First-principles data

| crystal | case | functional | remark | free energy of adsorption with harmonic vibrational contributions at 200 °C and 10 Pa [eV] | free energy of adsorption with harmonic vibrational contributions at 300 °C and 10 Pa [eV] | free energy of adsorption with harmonic vibrational contributions at 400 °C and 10 Pa [eV] |
|---|---|---|---|---|---|---|
| CH3C(CH2)NH2(ads) on CoSi2(110) with Co/Si termination | - | rev-vdW-DF2 | this method missed its lab check on binding energies | -0.21 | 0.09 | 0.38 |
| RhCl(CO)2 adsorbed on Rh(100) | - | optB88-vdW//rev-vdW-DF2 | the same calculation in rev-vdW-DF2 missed its lab check on binding energies; some starts fell apart, so it may be short-lived | -2.62 | -2.34 | -2.07 |
| C6H6 adsorbed on tetragonal MoSi2(110) with mixed Mo/Si termination | - | rev-vdW-DF2 | this method missed its lab check on binding energies | 0.36 | 0.59 | 0.81 |
| Al(CH3CH(CH2)CH3)2(dmap) adsorbed on Al/Cu-terminated η2-CuAl(001) (axes b < c < a) | dmap: 1-dimethylamino-2-propoxide | r2SCAN+rVV10//rev-vdW-DF2 | the same calculation in rev-vdW-DF2 missed its lab check on binding energies | -0.96 | -0.64 | -0.33 |
| C2H2 adsorbed on Al-terminated Ni2Al3(10-11) | - | rev-vdW-DF2 | this method missed its lab check on binding energies | -1.66 | -1.40 | -1.14 |
| SiI3OCH(CH2N(CH3)2)(CH3) adsorbate on the Ni/Si-terminated NiSi (010) facet (Miller indices for b < a < c) | - | optB88-vdW//rev-vdW-DF2 | the same calculation in rev-vdW-DF2 missed its lab check on binding energies; the surface itself rearranges | -0.22 | 0.10 | 0.42 |
| Mo(C6H6)2 adsorbed on Mo(321) | - | r2SCAN+rVV10//rev-vdW-DF2 | the same calculation in rev-vdW-DF2 missed its lab check on binding energies; an adsorbate's ring lies on the surface, and has nearly left its metal | -4.72 | -4.45 | -4.19 |
| CH3CH2CH3(ads) on Ti5Si3(0001) with Si/Ti termination | - | optB88-vdW//rev-vdW-DF2 | the same calculation in rev-vdW-DF2 missed its lab check on binding energies; the program warned about an electronic state | 0.68 | 0.92 | 1.16 |
| Si-terminated HfSi(210) slab (bulk axes b < c < a) with adsorbed cyclic C(CH3)(SiCl3)CHCHCHCH | - | r2SCAN+rVV10//rev-vdW-DF2 | the same calculation in rev-vdW-DF2 missed its lab check on binding energies | 0.17 | 0.48 | 0.78 |
| CH3OH/D0_23-ZrAl3(110) (Al-terminated) | - | rev-vdW-DF2 | this method missed its lab check on binding energies | 0.39 | 0.63 | 0.86 |
| CH3Cl(ads) on RuAl(110) with Al/Ru termination | - | optB88-vdW//rev-vdW-DF2 | the same calculation in rev-vdW-DF2 missed its lab check on binding energies | 0.39 | 0.61 | 0.82 |